{"compound": "ordered CdSe₀.₇₅Te₀.₂₅", "space_group": "Pmm2", "method": "PBE0", "computed maximum gap around the Fermi energy [eV]": 1.959, "computed electronic gap between occupied and empty levels [eV]": 1.959}
{"compound": "B1 BaO", "system": "(0 0 1)-oriented surface, 5.5 Å film", "method": "LDA", "electron affinity [eV]": 1.32, "lab value": "BaO (Fm-3m): electron affinity = 1 eV (single crystal, approximate value, optical)"}